DFT results

Cu (space group Fm-3m, no. 225), (111) cleavage through a layer of substitutional Au on Cu sites, 4.52 Au per nm² or 1 per 4 primitive cells of the plane, neutral cell, cut between atomic planes 2.06 Å apart | PBEsol on rescaled r2SCAN geometries (remark: not checked against measurements) | change in work of separation per Au solute atom vs. the undoped crystal, without surface relaxation -0.50 eV | ideal cleavage strength (rigid separation, estimated at the opening where the r2SCAN stress peaks) 21.6 GPa | relative change in cohesive strength vs. the pure crystal (estimated at the r2SCAN peak-stress separation) -8.9 %